Computed values

cubic perovskite PbZrO₃, starting from the Pm-3m structure | r²SCAN+rVV10 | structural energy difference relative to the I4/m form -23.45 meV per atom